DFT results

compound, symmetry, case, theory, remark, result
MgMoN2, P63/mmc, applied [0001]–[11-20] shear of +4.5%, PBEsol, -, total (electronic + ionic) dielectric constant 15.8
ordered Mg4.5Cd0.5In, P-3m1, -, MACE-MPA-0 (machine-learned potential), -, elastic constant C44 14.18 GPa; ν_VRH 0.313; longitudinal acoustic velocity (polycrystalline average) 4.071 km s⁻¹; transverse wave speed cT in a polycrystalline solid 2.122 km s⁻¹; ΘD (elastic) 250.2 K
Nb5Cr, Cmmm, -, MACE-MPA-0 (machine-learned potential), without LO-TO splitting, highest Γ-point phonon frequency 226 cm^-1
Ta2W2O11, R-3m, -, DD-r2SCANH, -, calculated band gap Eg 5.39 eV
LuPd2Ag, P4/mmm, -, HSE06, -, heat of formation -0.85 eV/atom
ZrPd2Au, I4/mmm, external pressure of 10 GPa, PET-OMat-S (machine-learned potential), without LO-TO splitting, highest Γ-point phonon frequency 195 cm^-1
SnHfO3, R3m, -, PBEsol, -, ΘD (elastic) 356.2 K
HgMn3Se3Te, P3m1, -, r2SCAN, not the ground state, crystal density 5.394 g cm⁻³; avg. NN distance rNN 2.612 angstrom; unit cell dimension a 4.322 angstrom; c lattice constant 13.89 angstrom; average distance from the Mn site to its 4 nearest neighbors 2.602 angstrom
ZrSnO4, Cmmm, -, rigid-ion Morse (force field), -, average volume per atom 12.4 Å3/atom
RbOsF6, R-3m, -, HSE06, -, calculated band gap Eg 3.66 eV
TaAlW2, Fm-3m, -, LDA, -, average volume per atom 15.4 Å3/atom
HfRhCuSi2, F222, -, AM05, -, electronic DOS in a window of about ±0.4 eV centered on the Fermi energy 0.417 states/eV per atom
NbTiN2, Pmc21, using the NbMoN2 cell parameters, r2SCAN, -, avg. NN distance rNN 2.192 angstrom; average distance from the Ti site to its 6 nearest neighbors 2.192 angstrom
MoSiC2, P63mc, -, HSE06, -, electronic DOS in a window of about ±0.2 eV centered on the Fermi energy 0.216 states/eV per atom
Zn3Se2Te, Imm2, -, PBEsol, -, bulk modulus B0 60 GPa
Sr2Ru4Ge2AsP, Amm2, "(100) biaxial strain, ε = +2%", HSE06, -, E_strain 8.679 meV atom⁻¹; mean in-plane stress σ∥ (positive = tensile) 3.569 GPa
Bi2GeO5, Cmc21, +1% biaxial strain in the (001) plane, PBEsol, -, total (electronic + ionic) dielectric constant 34.1
CaSnO3, R-3, "(0001) biaxial strain, ε = -1%", r2SCAN, -, E_strain 2.613 meV atom⁻¹; mean in-plane stress σ∥ (positive = tensile) -3.154 GPa
TiTa2Nb5, I4/mmm, -, PET-OMat-S (machine-learned potential), -, wavenumber of the lowest-lying optical phonon at the Brillouin zone centre (negative if imaginary) 86.11 cm^-1
Pb2Se3S, Pm, -, PBEsol, -, average volume per atom 29.0 Å3/atom
Ta2CoRu5, I4/mmm, external pressure of 3 GPa, r2SCAN+SOC, -, average volume per atom 14.0 Å3/atom
SbGaTe3, P21/m, -, HSE06+D3(BJ), -, bulk modulus B0 39 GPa
TaMnIrAl, F-43m, "+1.5% strain along the [111] axis, no transverse cell relaxation", LDA, -, wavenumber of the lowest-lying optical phonon at the Brillouin zone centre (negative if imaginary) 165.0 cm^-1
Co3Rh, Pm-3m, on the lattice of Ir3Rh, r2SCAN, without LO-TO splitting, highest Γ-point phonon frequency 165 cm^-1
Na2ClBr, R-3m, -, r2SCAN, -, average volume per atom 24.0 Å3/atom
Ag2Cu, I4/mcm, -, HSE06, -, calculated band gap Eg 0.00 eV
ZrTiW4, F-43m, -, LAK, -, electronic DOS in a window of about ±0.2 eV centered on the Fermi energy 0.365 states/eV per atom
YPdAs, P63mc, -, LDA, -, heat of formation -1.24 eV/atom
ordered KSe0.5S0.5, P63mc, "(0001) biaxial strain, ε = +3%", PBEsol, -, E_strain 7.874 meV atom⁻¹; mean in-plane stress σ∥ (positive = tensile) 1.295 GPa
ordered Mg0.5Zn0.5O, R3m, "(0001) biaxial strain, ε = +2%", WC, -, electron effective mass m* 0.23 m_0
L12 Pt3In, -, -, HISS, without LO-TO splitting, highest Γ-point phonon frequency 191 cm^-1
Ca2WSe5, C2, -, HSE06, -, calculated smallest valence-to-conduction band gap at the same k-point 1.289 eV